compound; case; theory; remark; fragmentation energy, N → 2 + 2 atoms, both fragments adsorbed [eV]
cluster of 4 Cu atoms on Si(100)-(2×1) whose dimers each bear one NH2 group and one H atom, with the NH2 groups confined to one side of the row; most stable configuration found, no reaction with the surface; r2SCAN+rVV10; "this method missed its lab check; an atom lies within the surface; includes a change of depth between the clusters; rests on an intact structure that is metastable against reacting with the surface"; 0.88
Mg_4 cluster on α-cristobalite SiO2(101) (2.4 OSiMe3/nm², 2.4 OH/nm²); most stable configuration found, no reaction with the surface; PBEsol; "the same calculation in r2SCAN+rVV10 missed its lab check; includes a change of depth between the clusters; a cluster changed between flat and heaped in this method; the flat form isn't level"; 1.28
a 4-atom W cluster on bare α-MoO3(010); lowest form found, unreacted with the surface; HSE06+D3(BJ)//r2SCAN+rVV10; "the same calculation in r2SCAN+rVV10 missed its lab check; an atom lies within the surface; includes a change of depth between the clusters; a larger cell may hold a lower, longer shape; rests on an intact structure that is metastable against reacting with the surface; the program warned about an electronic state"; 1.53